We ran SevenNet-l3i5 (machine-learned potential) on MnCN2 [R-3m] and found that its average volume per atom is 12 Å^3/atom.